ωB97M(2) with measured sublimation enthalpies and rev-vdW-DF2's formation energy of the solid gives the reaction 4 TiCpCl3(g) + 2 SiH4(g) → TiSi2(s) + 3 TiCl4(g) + 26/3 C2H2(g) + 8/3 CH4(g) (remark: the same calculation in ωB97M-V missed its lab check) a ΔH_rxn(298 K) of 16.84 eV.
CCSD(T) with measured sublimation enthalpies predicts that the reaction MoOCl4(g) + 4/3 Al(CH3)3(g) → Mo(s) + 4/3 AlCl3(g) + CO(g) + 3/2 H2(g) + 3 CH3(g) has a ΔH_rxn(298 K) of 1.55 eV.
CCSD(T) with measured sublimation enthalpies and rev-vdW-DF2's formation energy of the solid predicts that the overall reaction MoO2Cl2(g) + Si2Cl6(g) + 6H2(g) = MoSi2(s) + 8HCl(g) + 2H2O(g) has a ΔH_rxn(298 K) of 1.92 eV.